Simulation summary

According to DFT-r2SCAN, Co5NiAl6 in P2/m has a formation energy of -0.6 eV per atom.

At the DFT-PBEsol level, Co3Pt2Ni4 in C2/m shows a formation energy of 0.0 eV per atom.

According to BEEF-vdW, ScNi2Ge2 in I4/mmm (remark: doubtful: it includes the strain energy of another functional's geometry) has a formation energy of -0.5 eV per atom.

At the DFT-PBEsol level, K2NbCl2Br4 in C2/m, monoclinic shows a formation energy of -1.5 eV per atom.

At the DFT (LDA) level, Tl3AsSeS2 in Cm, monoclinic (remark: doubtful: it includes the strain energy of another functional's geometry) shows a formation energy of -0.3 eV per atom.

At the DFT-r2SCAN level, CdHgOSe in Pca21, orthorhombic shows a formation energy of -0.6 eV per atom.

According to DFT-HSE06, CdSbP in C2, monoclinic has a formation energy of -0.1 eV per atom.

According to PET-OMAD-S (machine-learned potential), CaRuGa2 in Pnma has a formation energy of -0.5 eV per atom.

At the PET-OMAD-S (machine-learned potential) level, InHBr in C2/m, monoclinic (remark: doubtful: it relaxed to a cell whose proportions differ from the given one's by over 8%) shows a formation energy of -0.4 eV per atom.

According to DFT-r2SCAN, CaCdFe2Ge4O12 in C2, monoclinic has a formation energy of -1.9 eV per atom.

According to PET-MAD-S 1.6+D3(BJ) (machine-learned potential), potassium tribromide (KBr3) in R-3m, rhombohedral has a formation energy of -1.2 eV per atom.

According to MACE-MPA-0 (machine-learned potential), Ta4W4Mo3 in C2/m, monoclinic has a formation energy of -0.1 eV per atom.